We ran r²SCAN on a neutral Hg vacancy (site 4 of 5) in Hg5ZnTe6 in P3m1 (48-atom cell) and found that its calculated occupied-unoccupied gap is 0.000 eV. We ran HSE06 on a neutral N vacancy (site 2 of 5) in In6N5As in P3m1 (36-atom cell) and found that its calculated occupied-unoccupied gap is 0.000 eV. When a neutral Al vacancy (site 2 of 3) in InAl3B2P6 in P1 (24-atom cell) is calculated with PBEsol, the calculated occupied-unoccupied gap is 0.000 eV. When neutral selenium on the sulfur site (site 2 of 7) in Sn3HfS7Se in Cm (24-atom simulation cell) is calculated with rVV10, the calculated occupied-unoccupied gap is 0.000 eV. We ran mBEEF on a neutral N interstitial in Y2Sc2GaN5 in R3m (30-atom cell) and found that its calculated occupied-unoccupied gap is 0.000 eV. When Cl substituting for O in pyrite-type PbO2 in Pa-3 (1 in 16) is calculated with HSE06, the calculated occupied-unoccupied gap is 0.000 eV. When neutral boron on the phosphorus site (site 3 of 6) in Ga2B2P3Sb in P1 (32-atom simulation cell) is calculated with r²SCAN, the calculated occupied-unoccupied gap is 0.000 eV. When a neutral missing tellurium atom (site 3 of 9) in InSb5Te9 in P1 (30-atom simulation cell) is calculated with HSE06+D3(BJ), the calculated occupied-unoccupied gap is 0.000 eV.